Computed values

| compound | space group | case | method | remark | E_surf [J m⁻²] |
|---|---|---|---|---|---|
| Ta₂WB₂(1 0 0) surface | #127 | 9.1 Å film | hybrid DFT (HSE06) | doubtful: it includes the strain energy of another functional's geometry | 4.13 |
| VCo₂Ga₃(1 1 0) surface | #123 | 5.9 Å film | PET-OMat-S (machine-learned potential) | - | 1.44 |
| BaSi2 | C2/m | (010) surface, 6.3 Å film | MS1 | doubtful: it includes the strain energy of another functional's geometry | 0.50 |
| ordered Mg₀.₅Zn₀.₅S(0 1 0) surface | #62 | 3.7 Å film | HISS | doubtful: it includes the strain energy of another functional's geometry | 0.42 |